First-principles data

With r2SCAN+rVV10, we obtain for (100)-(2×1) Si0.5Ge0.5 with a single H on each dimer atom, after trading 6.5 H per nm² for Cl (1.23 nm² cell) (remark: from a provisional projection; one random arrangement of the alloy) a mean ICOHP of the intact back bonds to Ge, Si before the modification (surface Si bonded to 1 Cl of the added atoms) of -5.32 eV and a mean ICOHP of the intact back bonds to Ge, Si after the modification (surface Si bonded to 1 Cl of the added atoms) of -5.25 eV.